First-principles data

Q: What does r2SCAN+rVV10 give for ilmenite-type MnO3Sn?
A: The maximum spin magnetic moment on a single atom is 4.527 Bohr magnetons.